r2SCAN+rVV10 run on clean (110) surface of rutile-phase GeO₂ following HCl adsorption to a coverage of 8.4 molecules/nm², 1.07 nm² surface cell (remark: from a provisional projection; sensitive to the slab's thickness) finished: ICOHP_avg,before of retained O–Ge back bonds for surface O that ends up bonded to 1 added H = -7.64 eV, mean ICOHP of remaining oxygen–germanium back bonds after the modification at surface O attached to 1 added H = -5.61 eV